According to r²SCAN+rVV10, a free-standing (001) film of 4 cation layers cut from polar orthorhombic (Pca21) HfO2 (polar axis c, 1×2 cell, with 1 × (O²⁻ added on the positive face and O²⁻ taken off on the negative face) per 52 Å² cell) (remark: not checked against measurements; it may have no barrier to the lower form; only metastable) has a percent change in the distance between cation planes 1 and 2 with respect to the bulk (counting from the positively polarized surface) of -3.8 %, a percent change in the distance between cation planes 2 and 3 with respect to the bulk (counting from the positively polarized surface) of -0.6 % and a percent change in the distance between cation planes 3 and 4 with respect to the bulk (counting from the positively polarized surface) of -3.1 %.